formula	space group	system	functional	result
SrLaAlO4	I4mm	temperature: 300, grain: 20	r2SCAN	LTC in the direction of easiest heat flow at 300 K from the phonon Boltzmann equation at the r2SCAN level 9.93 W/(m·K); average LTC at 300 K excluding isotope scattering, from r2SCAN Boltzmann transport calculations 9.21 W/(m·K); four-phonon scattering fraction for heat-carrying modes at 300 K from the Boltzmann transport equation with r2SCAN 6 %; phonon mean-free-path at a normalised accumulated thermal conductivity of 0.5 at 300 K (Peierls–Boltzmann equation, r²SCAN) 50.7 nm
CaCrO4	I41/amd	temperature: 300	r2SCAN	LTC in the direction of easiest heat flow at 300 K from the phonon Boltzmann equation at the r2SCAN level 6.05 W/(m·K); lowest directional κL at 300 K (r2SCAN) 4.56 W/(m·K); r2SCAN anisotropy ratio (max/min) of the lattice thermal conductivity κL at 300 K 1.3; average LTC at 300 K excluding isotope scattering, from r2SCAN Boltzmann transport calculations 5.08 W/(m·K); mean phonon Γ/ω (r2SCAN, 300 K) 2.8 %; coherence fraction κC/(κP + κC) at 300 K from r2SCAN BTE calculations 8 %
α-PbO2-type titanium dioxide	-	temperature: 300	r2SCAN	LTC in the direction of easiest heat flow at 300 K from the phonon Boltzmann equation at the r2SCAN level 9.09 W/(m·K); average LTC at 300 K excluding isotope scattering, from r2SCAN Boltzmann transport calculations 7.66 W/(m·K); four-phonon scattering fraction for heat-carrying modes at 300 K from the Boltzmann transport equation with r2SCAN 7 %; phonon mean-free-path at a normalised accumulated thermal conductivity of 0.5 at 300 K (Peierls–Boltzmann equation, r²SCAN) 21.2 nm
scheelite-type sodium perrhenate	-	temperature: 300	r2SCAN	LTC in the direction of easiest heat flow at 300 K from the phonon Boltzmann equation at the r2SCAN level 0.95 W/(m·K); average LTC at 300 K excluding isotope scattering, from r2SCAN Boltzmann transport calculations 0.92 W/(m·K); four-phonon scattering fraction for heat-carrying modes at 300 K from the Boltzmann transport equation with r2SCAN 20 %; phonon mean-free-path at a normalised accumulated thermal conductivity of 0.5 at 300 K (Peierls–Boltzmann equation, r²SCAN) 4.2 nm
NbULiO6	#14	-	r2SCAN	LTC in the direction of easiest heat flow at 300 K from the phonon Boltzmann equation at the r2SCAN level 4.10 W/(m·K); phonon mean-free-path at a normalised accumulated thermal conductivity of 0.5 at 300 K (Peierls–Boltzmann equation, r²SCAN) 24.4 nm; average LTC at 300 K excluding isotope scattering, from r2SCAN Boltzmann transport calculations 3.32 W/(m·K); four-phonon scattering fraction for heat-carrying modes at 300 K from the Boltzmann transport equation with r2SCAN 9 %
CuLaSe2	#14	temperature: 300	r2SCAN+rVV10	LTC in the direction of easiest heat flow at 300 K from the phonon Boltzmann equation at the r2SCAN level 1.80 W/(m·K); r2SCAN BTE phonon thermal conductivity κph in the direction of poorest heat conduction at 300 K 1.39 W/(m·K); anisotropy factor κ_lat(max)/κ_lat(min) at T = 300 K from the BTE with the r2SCAN meta-GGA 1.30; average LTC at 300 K excluding isotope scattering, from r2SCAN Boltzmann transport calculations 1.56 W/(m·K); average frequency-normalised phonon broadening at 300 K from r2SCAN including dispersion interactions 5.0 %; off-diagonal share of the phonon thermal conductivity at 300 K (r2SCAN including dispersion interactions) 14 %
K2Mg(CO3)2	R-3m	temperature: 300	r2SCAN	LTC in the direction of easiest heat flow at 300 K from the phonon Boltzmann equation at the r2SCAN level 3.08 W/(m·K); average LTC at 300 K excluding isotope scattering, from r2SCAN Boltzmann transport calculations 2.63 W/(m·K); four-phonon scattering fraction for heat-carrying modes at 300 K from the Boltzmann transport equation with r2SCAN 38 %; phonon mean-free-path at a normalised accumulated thermal conductivity of 0.5 at 300 K (Peierls–Boltzmann equation, r²SCAN) 7.6 nm
GaTlBr2F2	#123	temperature: 300	r2SCAN	LTC in the direction of easiest heat flow at 300 K from the phonon Boltzmann equation at the r2SCAN level 1.97 W/(m·K); r2SCAN BTE phonon thermal conductivity κph in the direction of poorest heat conduction at 300 K 0.70 W/(m·K); anisotropy factor κ_lat(max)/κ_lat(min) at T = 300 K from the BTE with the r2SCAN meta-GGA 2.81; average LTC at 300 K excluding isotope scattering, from r2SCAN Boltzmann transport calculations 1.55 W/(m·K); mean phonon Γ/ω (r2SCAN, 300 K) 7.9 %; r2SCAN coherence fraction κC/(κP + κC) at 300 K 12 %
RhGaO3	#12	temperature: 300	r2SCAN	LTC in the direction of easiest heat flow at 300 K from the phonon Boltzmann equation at the r2SCAN level 72.16 W/(m·K); average LTC at 300 K excluding isotope scattering, from r2SCAN Boltzmann transport calculations 44.47 W/(m·K); four-phonon scattering fraction for heat-carrying modes at 300 K from the Boltzmann transport equation with r2SCAN 5 %; phonon mean-free-path at a normalised accumulated thermal conductivity of 0.5 at 300 K (Peierls–Boltzmann equation, r²SCAN) 122.9 nm
TlPdRbAs2	#63	temperature: 300	r2SCAN+rVV10	LTC in the direction of easiest heat flow at 300 K from the phonon Boltzmann equation at the r2SCAN level 0.53 W/(m·K); average LTC at 300 K excluding isotope scattering, from r2SCAN Boltzmann transport calculations 0.42 W/(m·K); average frequency-normalised phonon broadening at 300 K from r2SCAN including dispersion interactions 6.6 %; off-diagonal share of the phonon thermal conductivity at 300 K (r2SCAN including dispersion interactions) 25 %; four-phonon scattering fraction for heat-carrying modes at 300 K from the Boltzmann transport equation with r2SCAN 22 %; phonon mean-free-path at a normalised accumulated thermal conductivity of 0.5 at 300 K (Peierls–Boltzmann equation, r²SCAN) 4.3 nm
ThCuPO	R-3m	temperature: 300	r2SCAN	LTC in the direction of easiest heat flow at 300 K from the phonon Boltzmann equation at the r2SCAN level 7.84 W/(m·K); average LTC at 300 K excluding isotope scattering, from r2SCAN Boltzmann transport calculations 6.65 W/(m·K); four-phonon scattering fraction for heat-carrying modes at 300 K from the Boltzmann transport equation with r2SCAN 17 %; phonon mean-free-path at a normalised accumulated thermal conductivity of 0.5 at 300 K (Peierls–Boltzmann equation, r²SCAN) 34.7 nm
Na2SrHgSb2	Pmc21	temperature: 300	r2SCAN	LTC in the direction of easiest heat flow at 300 K from the phonon Boltzmann equation at the r2SCAN level 0.49 W/(m·K); r2SCAN BTE phonon thermal conductivity κph in the direction of poorest heat conduction at 300 K 0.32 W/(m·K); anisotropy factor κ_lat(max)/κ_lat(min) at T = 300 K from the BTE with the r2SCAN meta-GGA 1.54; average LTC at 300 K excluding isotope scattering, from r2SCAN Boltzmann transport calculations 0.40 W/(m·K); mean phonon Γ/ω (r2SCAN, 300 K) 6.6 %; r2SCAN coherence fraction κC/(κP + κC) at 300 K 35 %
2H-YCuO2	P63/mmc	temperature: 300, grain: 20	r2SCAN	LTC in the direction of easiest heat flow at 300 K from the phonon Boltzmann equation at the r2SCAN level 26.32 W/(m·K); average LTC at 300 K excluding isotope scattering, from r2SCAN Boltzmann transport calculations 22.11 W/(m·K); four-phonon scattering fraction for heat-carrying modes at 300 K from the Boltzmann transport equation with r2SCAN 14 %; phonon mean-free-path at a normalised accumulated thermal conductivity of 0.5 at 300 K (Peierls–Boltzmann equation, r²SCAN) 184.1 nm
RbAgZnS2	P21/c	temperature: 300	r2SCAN+rVV10	LTC in the direction of easiest heat flow at 300 K from the phonon Boltzmann equation at the r2SCAN level 0.82 W/(m·K); average LTC at 300 K excluding isotope scattering, from r2SCAN Boltzmann transport calculations 0.73 W/(m·K); four-phonon scattering fraction for heat-carrying modes at 300 K from the Boltzmann transport equation with r2SCAN 15 %; phonon mean-free-path at a normalised accumulated thermal conductivity of 0.5 at 300 K (Peierls–Boltzmann equation, r²SCAN) 27.1 nm; κL along a at 300 K (BTE, r2SCAN) 0.75 W/(m·K); lattice thermal cond. κ_latt ∥ b (T = 300 K, r2SCAN, Boltzmann eq.) 0.67 W/(m·K)
CrLi4O5	#15	-	r2SCAN	LTC in the direction of easiest heat flow at 300 K from the phonon Boltzmann equation at the r2SCAN level 11.65 W/(m·K); phonon mean-free-path at a normalised accumulated thermal conductivity of 0.5 at 300 K (Peierls–Boltzmann equation, r²SCAN) 26.5 nm; average LTC at 300 K excluding isotope scattering, from r2SCAN Boltzmann transport calculations 7.62 W/(m·K); four-phonon scattering fraction for heat-carrying modes at 300 K from the Boltzmann transport equation with r2SCAN 6 %
Al3FrO5	#15	temperature: 300	r2SCAN	LTC in the direction of easiest heat flow at 300 K from the phonon Boltzmann equation at the r2SCAN level 2.35 W/(m·K); average LTC at 300 K excluding isotope scattering, from r2SCAN Boltzmann transport calculations 1.63 W/(m·K); four-phonon scattering fraction for heat-carrying modes at 300 K from the Boltzmann transport equation with r2SCAN 11 %; phonon mean-free-path at a normalised accumulated thermal conductivity of 0.5 at 300 K (Peierls–Boltzmann equation, r²SCAN) 3.1 nm
3R-copper indium oxide	-	temperature: 300	r2SCAN	LTC in the direction of easiest heat flow at 300 K from the phonon Boltzmann equation at the r2SCAN level 37.09 W/(m·K); r2SCAN BTE phonon thermal conductivity κph in the direction of poorest heat conduction at 300 K 26.21 W/(m·K); anisotropy factor κ_lat(max)/κ_lat(min) at T = 300 K from the BTE with the r2SCAN meta-GGA 1.41; average LTC at 300 K excluding isotope scattering, from r2SCAN Boltzmann transport calculations 30.58 W/(m·K); mean relative phonon linewidth at 300 K (BTE, r2SCAN) 1.1 %; coherence fraction κC/(κP + κC) at 300 K from r2SCAN BTE calculations 0.0 %
ZnCN2 (zinc cyanamide)	#36	temperature: 300	r2SCAN	LTC in the direction of easiest heat flow at 300 K from the phonon Boltzmann equation at the r2SCAN level 14.69 W/(m·K); lowest directional κL at 300 K (r2SCAN) 9.74 W/(m·K); r2SCAN anisotropy ratio (max/min) of the lattice thermal conductivity κL at 300 K 1.5; average LTC at 300 K excluding isotope scattering, from r2SCAN Boltzmann transport calculations 12.47 W/(m·K); mean relative phonon linewidth at 300 K (BTE, r2SCAN) 1.8 %; coherence fraction κC/(κP + κC) at 300 K from r2SCAN BTE calculations 1 %
TiSrLi2O4	#121	-	r2SCAN	LTC in the direction of easiest heat flow at 300 K from the phonon Boltzmann equation at the r2SCAN level 4.99 W/(m·K); phonon mean-free-path at a normalised accumulated thermal conductivity of 0.5 at 300 K (Peierls–Boltzmann equation, r²SCAN) 15.7 nm; average LTC at 300 K excluding isotope scattering, from r2SCAN Boltzmann transport calculations 4.95 W/(m·K); four-phonon scattering fraction for heat-carrying modes at 300 K from the Boltzmann transport equation with r2SCAN 7 %
YLi3As2	#164	-	r2SCAN	LTC in the direction of easiest heat flow at 300 K from the phonon Boltzmann equation at the r2SCAN level 4.83 W/(m·K); phonon mean-free-path at a normalised accumulated thermal conductivity of 0.5 at 300 K (Peierls–Boltzmann equation, r²SCAN) 25.4 nm; average LTC at 300 K excluding isotope scattering, from r2SCAN Boltzmann transport calculations 4.69 W/(m·K); four-phonon scattering fraction for heat-carrying modes at 300 K from the Boltzmann transport equation with r2SCAN 12 %; r2SCAN lattice thermal conductivity for 50 nm grains normalized to the bulk value at 300 K 64 %
MgCs2SiO4	#36	temperature: 300	r2SCAN	LTC in the direction of easiest heat flow at 300 K from the phonon Boltzmann equation at the r2SCAN level 2.44 W/(m·K); average LTC at 300 K excluding isotope scattering, from r2SCAN Boltzmann transport calculations 1.62 W/(m·K); four-phonon scattering fraction for heat-carrying modes at 300 K from the Boltzmann transport equation with r2SCAN 14 %; phonon mean-free-path at a normalised accumulated thermal conductivity of 0.5 at 300 K (Peierls–Boltzmann equation, r²SCAN) 4.5 nm
BaZn2N2	P-3m1	temperature: 300	r2SCAN	LTC in the direction of easiest heat flow at 300 K from the phonon Boltzmann equation at the r2SCAN level 3.85 W/(m·K); average LTC at 300 K excluding isotope scattering, from r2SCAN Boltzmann transport calculations 3.81 W/(m·K); four-phonon scattering fraction for heat-carrying modes at 300 K from the Boltzmann transport equation with r2SCAN 8 %; phonon mean-free-path at a normalised accumulated thermal conductivity of 0.5 at 300 K (Peierls–Boltzmann equation, r²SCAN) 29.9 nm
Sc2GaO6B	#11	temperature: 300	r2SCAN	LTC in the direction of easiest heat flow at 300 K from the phonon Boltzmann equation at the r2SCAN level 20.52 W/(m·K); lowest directional κL at 300 K (r2SCAN) 7.02 W/(m·K); r2SCAN anisotropy ratio (max/min) of the lattice thermal conductivity κL at 300 K 2.9; average LTC at 300 K excluding isotope scattering, from r2SCAN Boltzmann transport calculations 12.19 W/(m·K); mean phonon Γ/ω (r2SCAN, 300 K) 1.1 %; coherence fraction κC/(κP + κC) at 300 K from r2SCAN BTE calculations 3 %
Ce2SbON	#131	temperature: 300	r2SCAN	LTC in the direction of easiest heat flow at 300 K from the phonon Boltzmann equation at the r2SCAN level 10.30 W/(m·K); lowest directional κL at 300 K (r2SCAN) 2.66 W/(m·K); r2SCAN anisotropy ratio (max/min) of the lattice thermal conductivity κL at 300 K 3.9; average LTC at 300 K excluding isotope scattering, from r2SCAN Boltzmann transport calculations 7.80 W/(m·K); mean relative phonon linewidth at 300 K (BTE, r2SCAN) 1.5 %; coherence fraction κC/(κP + κC) at 300 K from r2SCAN BTE calculations 2 %